Simulation summary

LDA on r2SCAN+rVV10 geometries gives a freestanding anatase-phase (I41/amd) TiO₂ nanosheet with (100) faces and 8 cation layers (2 by 1 cell, each surface having taken up 2 NH₃ for every 72 Å²) (remark: not checked against measurements; these methods wrongly put other TiO2 phases below rutile) an energy relative to the bulk rutile (P42/mnm) phase and free NH3 at 0 K of 91.9 meV per cation and an energy of the crystal that it was cut from relative to the bulk rutile (P42/mnm) phase of -35.8 meV per cation.

r²SCAN predicts that the S_O–Oᵢ center in alpha-quartz SiO₂ (charge state 0) (remark: such values missed their lab check) has an initial-state O 1s binding-energy shift from the perfect crystal (one atom 3.1 Å from the defect's centre, the higher in value of 2 sorts there) of 0.16 eV, an initial-state O 1s binding-energy shift from the perfect crystal (mean over 2 atoms 3.2 Å from the defect's centre) of 0.01 eV, an initial-state O 1s binding-energy shift from the perfect crystal (one atom 3.5 Å from the defect's centre) of 0.17 eV, an initial-state O 1s binding-energy shift from the perfect crystal (one atom 3.8 Å from the defect's centre, the lower in value of 2 sorts there) of -0.15 eV and an initial-state O 1s binding-energy shift from the perfect crystal (one atom 3.8 Å from the defect's centre, the higher in value of 2 sorts there) of 0.14 eV.

r²SCAN predicts that Cl at the Σ13 symmetric tilt grain boundary of bcc Mo with boundary plane (431) and tilt axis [-111] (segregation site: most open Mo, boundary area per solute atom = 1.01 nm²) (remark: this method missed its lab check) has a segregation energy from a substitutional site in bulk Mo (negative if bound) of -1.39 eV.

transition-state theory on HSE06-D3(BJ)//r2SCAN+rVV10 predicts that the reaction O-H* + Mo(MeCp)(CO)2(NO) → O-Mo(CO)2(NO)* + MeCpH (Mo(MeCp)(CO)2(NO) = dicarbonyl(methylcyclopentadienyl)(nitrosyl)molybdenum) at a full inhibitor layer of (dimethylamino)trimethylsilane (bound by SiMe3(NMe2) + H* → SiC3H9* + C2H7N; 2.7 per nm²) on a-Al₂O₃ (7.2 OH/nm²) (cell footprint 1.11 nm², gas pressure set to 10 Pa) (remark: not checked against measurements; from a constrained structure, not a true saddle; one patch of a glass that a learned potential made; the slab has a lower form; with estimated vibrations) has a log10 of the net rate per site in s⁻¹, ignoring competing reactions (150 °C) of -25.3, a log10 of the net rate per site in s⁻¹, ignoring competing reactions (250 °C) of -20.9 and a log10 of the net rate per site in s⁻¹, ignoring competing reactions (350 °C) of -17.9.

harmonic transition-state theory on optB88-vdW//rev-vdW-DF2 gives the splitting of surface-bound CH₃NCH₂ into surface-bound CH₂NCH₂ and one hydrogen adatom on the molybdenum/silicon-terminated (110) face of tetragonal MoSi₂ (remark: the same calculation in rev-vdW-DF2 missed its lab check on barriers) a log10 of the forward rate constant in s⁻¹ (200 °C) of 3.7, a log10 of the forward rate constant in s⁻¹ (300 °C) of 5.3, a log10 of the forward rate constant in s⁻¹ (400 °C) of 6.4, a log10 of the backward rate constant in s⁻¹ (300 °C, per site at unit coverages) of 8.1 and a log10 of the reaction probability per collision from the gas (300 °C) of 0.0.

TASK gives an O vacancy near the interface of amorphous Al2O3 on amorphous InGaZnO4 (2.4 Å into the amorphous InGaZnO4 from interface 1) (remark: one site in one model; a metastable level in HSE06; the glass itself may hold the carrier; a nearby site is lower; a lower state of another sort isn't counted; a lower structure may be missing; the same calculation in HSE06 missed its lab check) a transition level above valence band of amorphous InGaZnO4 (+2/+1) of 2.25 eV.

BEEF-vdW on rescaled rev-vdW-DF2 geometries gives one silver atom incorporated on the nickel sublattice of NiSi at 0.3 Å below the Ni/Si-terminated (111) face (b < a < c setting) (remark: the same calculation in rev-vdW-DF2 missed its lab check on pure metals) a substitution energy (Ag taken from solid Ag, Ni returned to ferromagnetic solid Ni) of 1.21 eV and a segregation energy (from the like site 4.0 Å deep, negative if this site is favored) of -1.28 eV.

GGA-PBEsol predicts that Hf-doped SrTiO₃ perovskite (1 Hf replacing Ti per 4 f.u.) (-3% biaxially strained (001) layer, P4 symmetry, pseudocubic setting with a ≤ b, single domain, fixed cell at 0 K) (remark: the same calculation in r2SCAN+rVV10 missed its lab check; for one orientation of the dopants; the cell is polar, so this may be a frozen ferroelectric's response; omits the quantum motion that keeps real SrTiO3 non-polar) has a mean static permittivity of 62.5, a static permittivity normal to the film of 41.1, a static permittivity along a of 73.2, a static permittivity along b of 73.2 and a static permittivity along c of 41.1.

rev-vdW-DF2//r2SCAN+rVV10 predicts that AlMe3 adsorbed on hydroxylated monoclinic HfO2(001), with 7.6 bridging OH per nm² (not dissociated, surface concentration 0.95E14 cm-2) (remark: not checked against measurements) has an adsorption energy (against half a free Al2Me6 molecule) of -1.02 eV.

HSE06 on r2SCAN geometries gives an O atom (neighbours Zn at 1.99 Å (which has 3 O), In at 2.08 Å (5 O), In at 2.11 Å (5 O), Zn at 2.42 Å (4 O); 2.39 Å from the defect) at an O vacancy (charge 0; the missing O was bonded to 1 In and 3 Zn; nearest metals Zn at 1.5 Å, Zn at 1.7 Å, Zn at 1.7 Å, Zn at 2.7 Å and In at 3.0 Å) in amorphous In-Zn oxide (In:Zn = 1:1) (remark: such values missed their lab check; a learned potential made the glass; it may ionize in a larger cell; includes a lasting rearrangement of the glass) a quadrupole coupling C_Q of ¹⁷O of 3.44 MHz and a field-gradient asymmetry η of 0.36.

RPBE//r2SCAN+rVV10 gives the reaction SiH4(g) → SiH3* + H* (dissociative adsorption) at the two atoms of one dimer (bare Si and bare Si) on adsorbate-free Si(001)-(2×1) with one Sb atom immediately below the reaction site (2.36 nm² surface cell) (remark: r2SCAN+rVV10 missed its lab check on barriers; a barrierless path may exist; its electronic state is in doubt) an activation barrier (from the adsorbed state) of 0.39 eV, a transition-state energy (relative to the separated reactants) of 0.45 eV, a reverse barrier of 1.89 eV and an overall barrier (largest rise from any state to a later one) of 0.45 eV.

RPBE//r2SCAN+rVV10 predicts that the reaction Zn(tfac)* + F* + Htfac(g) → Zn(tfac)2* + HF(g) (tfac = trifluoroacetylacetonate) at a top Zn atom (originally bonded to 4 F and 1 O) on fluorinated (10-10)-oriented wurtzite ZnO, fluorine areal density 11.9×10¹⁴ cm⁻² (1.34 nm² surface cell) (remark: not checked against measurements; the surface is metastable, as it has a lower form) has a reaction energy of the ligand's uptake of 1.04 eV.

r2SCAN-D4//PBE0-D3(BJ) predicts that the gas-phase reaction InMeCl2 → InMeCl + Cl (remark: not checked against measurements) has a bond dissociation enthalpy at 298 K of 378.6 kJ/mol.

ωB97M-V without VV10//ωB97X-D3(BJ) predicts that gaseous AlMe2(OSiH3) (name: dimethyl(siloxo)aluminium) has a dipole moment of 1.29 D.

r2SCAN+rVV10 gives a 4-layer stack of H-MoTe2 in AbA BcB CbC BaB stacking (stacking sequence read from the bottom up, capital letters denote anions) (remark: not checked against measurements) a mean electrostatic potential at layer 2's atoms minus layer 1's (from the bottom) of -43.2 mV, an electron transfer upward from layer 1 to layer 2 of 1.44 ×10¹² cm⁻², a mean electrostatic potential at layer 3's atoms minus layer 2's (from the bottom) of -2.5 mV, an electron transfer upward from layer 2 to layer 3 of 0.01 ×10¹² cm⁻², a mean electrostatic potential at layer 4's atoms minus layer 3's (from the bottom) of -56.2 mV and an electron transfer upward from layer 3 to layer 4 of 1.65 ×10¹² cm⁻².

r²SCAN predicts that a Ga atom (neighbours O at 1.81, 1.83, 1.86 and 1.91 Å; nearest metal Zn at 2.91 Å; 3.21 Å from the defect) at interstitial H (charge 0; as H on metal; nearest metals Zn at 1.7 Å, Zn at 1.9 Å, Zn at 2.9 Å, Zn at 3.0 Å and Ga at 3.1 Å) in amorphous GaZnO_x (Ga/Zn = 1/2) (remark: a learned potential made the glass; this method's Ga and In couplings were 30 to 70% too small in two measured radicals; the isotropic part lacks core polarization; this form is never the stable one in HSE06) has an isotropic ⁶⁹Ga hyperfine coupling of -33.8 MHz, a principal ⁶⁹Ga hyperfine value (smallest in size) of -31.9 MHz, a principal ⁶⁹Ga hyperfine value (middle in size) of -34.2 MHz and a principal ⁶⁹Ga hyperfine value (largest in size) of -35.3 MHz.

HSE06 on r2SCAN geometries gives antimony-doped 4H-SiC (P6_3mc) containing 3.0×10²¹ cm⁻³ of substitutional Sb_C (6.25% of that sublattice) (neutral dopant in a periodic supercell, hexagonal site with 4 Si neighbors, undoped r2SCAN lattice parameters, 3m site symmetry, without SOC) (remark: not checked against measurements; another form is close in energy, and other methods may prefer it; the valence band edge is ill-defined) a calculated mean energy of the majority-spin Sb p level in the gap (above the valence band edge) of 1.35 eV, a calculated bottom of the majority-spin Sb p level in the gap (above the valence band edge) of 1.33 eV, a calculated top of the majority-spin Sb p level in the gap (above the valence band edge) of 1.39 eV, a filling of the majority-spin Sb p level in the gap of 100 % and a share on Sb of the majority-spin Sb p level in the gap of 46 %.

r²SCAN gives Ge-for-Ta substitution in amorphous TaN (arithmetic mean over sites) (remark: not checked against measurements; a learned potential made the glass; some hops don't start from their lowest state; the glass settled further at some sites; some hops differ from the host atom's; sites were chosen for an easy hop of the host's atom) a binding energy to a neighbouring Ta vacancy (positive if they attract) of -0.11 eV.

r²SCAN predicts that the N_O–V_O center in monoclinic InGaZnO₄ (P2/m) (cation-ordered, O sites with 2 Ga + 2 Zn (mean 2.03 Å) and 3 In + 1 Zn (mean 2.12 Å) neighbours, moment 1 μB in charge state +2 and 0 μB in charge state +1, metastable configuration at charge +1) (remark: the pair isn't bound at some charges; such barriers missed their lab check, and real ones can be far lower) has a classical capture barrier from the configuration-coordinate curves (electron capture at charge +2) of 0.02 eV, a Marcus capture barrier (electron capture at charge +2) of 0.02 eV, a classical capture barrier from the configuration-coordinate curves (hole capture at charge +1) of 0.02 eV and a Marcus capture barrier (hole capture at charge +1) of 0.02 eV.

LAK on r2SCAN geometries gives an H atom (neighbours Ga at 1.71 Å (which has 4 O), In at 1.98 Å (5 O); nearest O at 2.35 and 2.47 Å) at interstitial H (charge -1; as H on metal; nearest metals Ga at 1.7 Å, In at 2.0 Å, Ga at 3.3 Å, In at 3.3 Å and In at 3.4 Å) in amorphous In-Ga oxide (In:Ga = 1:1) (remark: such values missed their lab check, which had only other elements; a learned potential made the glass; usually not the lowest form at this charge) a quadrupole coupling C_Q of ²H of 0.071 MHz and a field-gradient asymmetry η of 0.12.

r2SCAN+rVV10 + harmonic transition-state theory on rescaled r2SCAN geometries and vibrations gives chlorine hopping between interstitial positions in cubic TiN (Fm-3m) (at rest Cl takes a site of N and pushes that atom out, under 1 bar each of HCl and H2, as if the solution stayed dilute and no compound formed) (remark: not checked against measurements; the small cell strains the interstitial, raising its energy; the small cell strains the saddle, raising its energy) a log10 of the permeability in atoms/(m s) (100 °C) of -147.3, a log10 of the permeability in atoms/(m s) (400 °C) of -74.0 and a log10 of the permeability in atoms/(m s) (800 °C) of -40.0.

HSE predicts that a Si atom (bonded to 1 H at 1.47 Å and 3 N at 1.71 to 1.76 Å; 2.0 Å into the amorphous Si3N4 from the interface) in a stack of SiO₂/Si₃N₄ stack (remark: one small model of the interface) has an intrinsic-atomic-orbital (IAO) charge of Si (ground state) of 1.28 e.

r²SCAN predicts that an O atom (bonded to 3 In and 1 Zn; 2.91 Å from the defect) at interstitial H (charge +1; as a hydroxyl; nearest metals In at 2.6 Å, In at 2.6 Å, Ga at 2.7 Å, In at 3.1 Å and Zn at 3.2 Å) in amorphous multicomponent oxide with In, Ga and Zn cations in a mole ratio of 10:1:1 (remark: not checked against measurements; a learned potential made the glass; without the cell's charged background, about 0.2 eV higher per unit of positive charge; with the core hole its sign may differ) has an initial-state O 1s binding-energy shift (relative to its element's mean in the defect-free film) of 0.49 eV and an initial-state O 1s binding-energy shift (relative to the same atom without the defect) of -0.04 eV.

HSE predicts that O interstitial in amorphous In-Ga-O (In:Ga = 1:5) (at a site where it rests at charge 0 as a peroxide ion, with O bonded to Ga at 1.96 Å, Ga at 1.98 Å, and O bonded to In at 2.06 Å, In at 2.26 Å, Fermi level at the conduction band minimum, against ½O2) (remark: a learned potential made the glass; not checked against measurements, and a related check on crystals missed; a single hole may be bound too weakly; one site in one model) has a formation energy (charge -1) of 0.13 eV.